DFT results

crystal & system & method & remark & result \\
\hline
ZnTe:Al (F-43m, [Al] = 1.1×10²¹ cm⁻³, 6.25% of the Zn sublattice) & host at its undoped r2SCAN+rVV10 lattice constants, with regularly spaced neutral dopants & DFT-r2SCAN & not checked against measurements & (E_F − E_CBM)_SOC − (E_F − E_CBM)_noSOC for the rigid-band pristine host with the same number of electrons -0.004 eV \\
GaSb (space group F-43m) doped with 5.5×10²⁰ cm⁻³ Si occupying 3.12% of the Ga sublattice & host at its undoped r2SCAN+rVV10 lattice constants, with regularly spaced neutral dopants & DFT-r2SCAN & not checked against measurements & (E_F − E_CBM)_SOC − (E_F − E_CBM)_noSOC for the rigid-band pristine host with the same number of electrons -0.003 eV \\
AlSb (space group F-43m) doped with 2.7×10²⁰ cm⁻³ C occupying 1.56% of the Sb sublattice & host at its undoped r2SCAN+rVV10 lattice constants, with regularly spaced neutral dopants & DFT-r2SCAN & not checked against measurements & Δ(E_VBM − E_F) on switching on spin-orbit coupling for the pristine host in the rigid-band approximation (RBA) at the same p-type carrier density 0.101 eV \\
InP (space group F-43m) doped with 6.1×10²⁰ cm⁻³ Hf occupying 3.12% of the In sublattice & host at its undoped r2SCAN+rVV10 lattice constants, with regularly spaced neutral dopants & DFT-r2SCAN & not checked against measurements; dopant states pin the Fermi level, so the carrier count is an estimate & (E_F − E_CBM)_SOC − (E_F − E_CBM)_noSOC for the rigid-band pristine host with the same number of electrons -0.001 eV \\